DFT results

| formula | case | theory | remark | result |
|---|---|---|---|---|
| amorphous InZnO_x (In/Zn = 1/2) | O atom (neighbours Zn at 1.90 Å (which has 2 O), Zn at 2.00 Å (4 O), Zn at 2.07 Å (4 O), In at 2.12 Å (5 O); 2.78 Å from the defect) at an O vacancy holding one H (charge 0; as H on metal; the missing O was bonded to 1 In and 3 Zn; nearest metals Zn at 2.0 Å, Zn at 2.3 Å, Zn at 2.3 Å, In at 2.4 Å and Zn at 2.7 Å) | HSE06 on r²SCAN geometries | a learned potential made the glass; it may ionize in a larger cell; this form is never the stable one in HSE06 | integrated s spin density within the atom's PAW sphere 0.009 electrons; p component of the local spin magnetization in the PAW sphere 0.070 electrons |
| amorphous InGaZnO4 | O atom (neighbours Zn at 2.05 Å (which has 4 O), In at 2.08 Å (5 O), In at 2.12 Å (5 O), In at 2.23 Å (5 O); 4.55 Å from the defect) at an O vacancy holding one H (charge 0; as H on metal; the missing O was bonded to 1 In, 2 Ga and 1 Zn; nearest metals Ga at 1.8 Å, Zn at 2.1 Å, In at 2.3 Å, Ga at 2.4 Å and In at 3.3 Å) | r2SCAN | a learned potential made the glass; it may ionize in a larger cell; this form is never the stable one in HSE06 | integrated s spin density within the atom's PAW sphere 0.010 electrons; p component of the local spin magnetization in the PAW sphere 0.049 electrons |
| amorphous In-Ga-Zn oxide (In:Ga:Zn = 3:1:1) | In atom (neighbours O at 2.09, 2.11, 2.15 and 2.21 Å; nearest metal In at 3.15 Å; 2.01 Å from the defect) with the most spin in its sphere at an O vacancy with one H 3.0 Å away (charge 0; as H on metal; the missing O was bonded to 2 In, 1 Ga and 1 Zn; the metals nearest to the vacant site are In at 2.0 Å, In at 2.1 Å, In at 2.5 Å, Zn at 2.6 Å and Ga at 3.2 Å) | LAK on r²SCAN geometries | a learned potential made the glass; this form is never the stable one in HSE06 | integrated s spin density within the atom's PAW sphere 0.085 electrons; p component of the local spin magnetization in the PAW sphere 0.070 electrons; d contribution to the atomic spin moment inside the PAW sphere 0.007 electrons |
| amorphous GaZnO_x (Ga/Zn = 5/1) | Ga atom (neighbours O at 1.85, 1.89, 1.92, 1.93 and 2.14 Å; nearest metal Ga at 2.90 Å; 6.91 Å from the defect) at an O vacancy holding one H (charge 0; as H on metal; the missing O was bonded to 2 Ga and 1 Zn; nearest metals Ga at 1.6 Å, Zn at 2.1 Å, Ga at 2.8 Å, Ga at 3.1 Å and Ga at 3.2 Å) | LAK on r²SCAN geometries | a learned potential made the glass; this form is never the stable one in HSE06 | integrated s spin density within the atom's PAW sphere 0.005 electrons; p component of the local spin magnetization in the PAW sphere 0.004 electrons; d contribution to the atomic spin moment inside the PAW sphere 0.001 electrons |
| amorphous 1:4:1 indium-gallium-zinc oxide | Ga atom (neighbours O at 1.88, 1.90 and 1.90 Å; nearest metal Ga at 2.66 Å; 1.44 Å from the defect) at an O vacancy with one H 3.0 Å away (charge 0; as a hydroxyl; the missing O was bonded to 1 In and 2 Ga; the metals nearest to the vacant site are Ga at 1.4 Å, In at 1.7 Å, Ga at 1.7 Å, Ga at 3.3 Å and Ga at 3.4 Å) | r2SCAN | a learned potential made the glass; it may ionize in a larger cell | integrated s spin density within the atom's PAW sphere -0.009 electrons; p component of the local spin magnetization in the PAW sphere 0.013 electrons; d contribution to the atomic spin moment inside the PAW sphere 0.018 electrons |
| amorphous 1:3:6 indium-gallium-zinc oxide | O atom (neighbours Ga at 1.90 Å (which has 3 O), Zn at 1.97 Å (4 O), Zn at 2.09 Å (5 O), Zn at 2.20 Å (4 O); 2.43 Å from the defect) at an O vacancy with one H 2.3 Å away (charge 0; as H on metal; the missing O was bonded to 1 Ga and 2 Zn; the metals nearest to the vacant site are Ga at 1.7 Å, Zn at 1.8 Å, Zn at 2.2 Å, Zn at 2.6 Å and Ga at 3.2 Å) | HSE06 on r²SCAN geometries | a learned potential made the glass; this form is never the stable one in HSE06 | integrated s spin density within the atom's PAW sphere 0.001 electrons; p component of the local spin magnetization in the PAW sphere 0.032 electrons |
| amorphous GaZnO_x (Ga/Zn = 1/1) | O atom (neighbours Ga at 1.85 Å (which has 4 O), Ga at 1.89 Å (3 O), Ga at 1.97 Å (5 O); 2.77 Å from the defect) at an O vacancy holding one H (charge 0; as H on metal; the missing O was bonded to 3 Ga; nearest metals Ga at 1.6 Å, Ga at 2.0 Å, Ga at 2.1 Å, Zn at 3.2 Å and Zn at 3.3 Å) | r2SCAN | a learned potential made the glass; it may ionize in a larger cell; this form is never the stable one in HSE06 | integrated s spin density within the atom's PAW sphere 0.008 electrons; p component of the local spin magnetization in the PAW sphere 0.069 electrons |
| amorphous 3:2:1 indium-gallium-zinc oxide | H atom (neighbours Ga at 1.64 Å (which has 4 O), Zn at 1.68 Å (3 O); nearest O at 2.43 and 2.59 Å) at an O vacancy holding one H (charge 0; as H on metal; the missing O was bonded to 1 In, 1 Ga and 2 Zn; nearest metals Zn at 1.9 Å, Ga at 1.9 Å, Zn at 2.4 Å, In at 2.4 Å and Ga at 2.6 Å) | LAK on r²SCAN geometries | a learned potential made the glass; this form is never the stable one in HSE06 | integrated s spin density within the atom's PAW sphere 0.004 electrons |
| amorphous In-Ga-Zn oxide (In:Ga:Zn = 5:1:6) | In atom (neighbours O at 2.17, 2.18, 2.19, 2.21 and 2.31 Å; nearest metal Ga at 2.91 Å; 2.02 Å from the defect) at an O vacancy holding one H (charge 0; as H on metal; the missing O was bonded to 1 In, 1 Ga and 2 Zn; nearest metals Ga at 1.6 Å, In at 2.0 Å, Zn at 2.6 Å, Zn at 2.7 Å and Zn at 2.7 Å) | HSE06 on r²SCAN geometries | a learned potential made the glass; it may ionize in a larger cell; this form is never the stable one in HSE06 | integrated s spin density within the atom's PAW sphere 0.066 electrons; p component of the local spin magnetization in the PAW sphere 0.046 electrons; d contribution to the atomic spin moment inside the PAW sphere 0.012 electrons |
| amorphous 1:3:2 indium-gallium-zinc oxide | Ga atom (neighbours O at 1.82, 1.85, 1.85 and 1.92 Å; nearest metal In at 3.01 Å; 4.56 Å from the defect) at an O vacancy with one H 2.4 Å away (charge 0; as H on metal; the missing O was bonded to 2 In, 1 Ga and 1 Zn; the metals nearest to the vacant site are In at 2.0 Å, In at 2.1 Å, Ga at 2.2 Å, Zn at 2.5 Å and Zn at 3.6 Å) | HSE06 on r²SCAN geometries | a learned potential made the glass; this form is never the stable one in HSE06 | integrated s spin density within the atom's PAW sphere 0.006 electrons; p component of the local spin magnetization in the PAW sphere 0.008 electrons; d contribution to the atomic spin moment inside the PAW sphere 0.001 electrons |
| amorphous In-Ga oxide (In:Ga = 1:2) | In atom (neighbours O at 2.05, 2.10, 2.12, 2.19 and 2.28 Å; nearest metal Ga at 3.05 Å; 2.29 Å from the defect) at an O vacancy with one H 3.7 Å away (charge 0; as H on metal; the missing O was bonded to 3 Ga; the metals nearest to the vacant site are Ga at 1.7 Å, In at 2.2 Å, In at 2.3 Å, In at 3.0 Å and Ga at 3.4 Å) | HSE06 on r²SCAN geometries | a learned potential made the glass; this form is never the stable one in HSE06 | integrated s spin density within the atom's PAW sphere 0.007 electrons; p component of the local spin magnetization in the PAW sphere 0.006 electrons; d contribution to the atomic spin moment inside the PAW sphere 0.005 electrons |
| amorphous Ga-Zn oxide (Ga:Zn = 1:2) | Zn atom (neighbours O at 1.97, 2.07 and 2.08 Å; nearest metal Ga at 2.85 Å; 3.69 Å from the defect) with the most spin in its sphere at an O vacancy holding one H (charge 0; as H on metal; the missing O was bonded to 1 Ga and 3 Zn; nearest metals Ga at 1.7 Å, Zn at 2.0 Å, Zn at 2.8 Å, Zn at 3.1 Å and Ga at 3.5 Å) | LAK on r²SCAN geometries | a learned potential made the glass; the structure isn't a minimum in HSE06; it may ionize in a larger cell; this form is never the stable one in HSE06 | integrated s spin density within the atom's PAW sphere 0.158 electrons; p component of the local spin magnetization in the PAW sphere 0.064 electrons; d contribution to the atomic spin moment inside the PAW sphere -0.016 electrons |
| amorphous InGaO_x (In/Ga = 1/5) | Ga atom (neighbours O at 1.84, 1.89, 1.91 and 2.02 Å; nearest metal Ga at 3.15 Å; 5.85 Å from the defect) at an O vacancy holding one H (charge 0; as H on metal; the missing O was bonded to 1 In and 2 Ga; nearest metals Ga at 1.9 Å, In at 2.2 Å, Ga at 2.3 Å, Ga at 3.1 Å and Ga at 3.5 Å) | LAK on r²SCAN geometries | a learned potential made the glass; this form is never the stable one in HSE06 | integrated s spin density within the atom's PAW sphere 0.005 electrons; p component of the local spin magnetization in the PAW sphere 0.005 electrons; d contribution to the atomic spin moment inside the PAW sphere 0.001 electrons |
| amorphous Ga-Zn oxide (Ga:Zn = 2:1) | Ga atom (neighbours O at 1.92, 1.92, 1.94 and 2.04 Å; H at 1.67 Å; nearest metal Ga at 2.72 Å; 1.67 Å from the defect) at an O vacancy holding one H (charge 0; as H on metal; the missing O was bonded to 2 Ga and 2 Zn; nearest metals Ga at 1.8 Å, Ga at 2.0 Å, Zn at 2.1 Å, Zn at 2.7 Å and Zn at 2.8 Å) | LAK on r²SCAN geometries | a learned potential made the glass; this form is never the stable one in HSE06 | integrated s spin density within the atom's PAW sphere -0.006 electrons; p component of the local spin magnetization in the PAW sphere 0.006 electrons; d contribution to the atomic spin moment inside the PAW sphere 0.012 electrons |
| amorphous GaZnO_x (Ga/Zn = 1/5) | Zn atom (neighbours O at 1.93, 1.93 and 2.00 Å; nearest metal Ga at 2.83 Å; 2.03 Å from the defect) at an O vacancy (charge +1; the missing O was bonded to 1 Ga and 3 Zn; nearest metals Ga at 1.7 Å, Zn at 2.0 Å, Zn at 2.6 Å, Zn at 2.8 Å and Ga at 3.2 Å) | LAK on r²SCAN geometries | a learned potential made the glass; this form is never the stable one in HSE06 | integrated s spin density within the atom's PAW sphere 0.022 electrons; p component of the local spin magnetization in the PAW sphere 0.037 electrons; d contribution to the atomic spin moment inside the PAW sphere 0.016 electrons |
| amorphous 1:1:4 indium-gallium-zinc oxide | O atom (neighbours Ga at 1.82 Å (which has 3 O), Zn at 1.93 Å (5 O), Zn at 1.94 Å (4 O); 2.26 Å from the defect) at an O vacancy holding one H (charge 0; as H on metal; the missing O was bonded to 2 Ga and 2 Zn; nearest metals Ga at 1.8 Å, Zn at 1.8 Å, Zn at 2.5 Å, Ga at 2.6 Å and Zn at 3.3 Å) | HSE06 on r²SCAN geometries | a learned potential made the glass; it may ionize in a larger cell; this form is never the stable one in HSE06 | integrated s spin density within the atom's PAW sphere 0.004 electrons; p component of the local spin magnetization in the PAW sphere 0.082 electrons |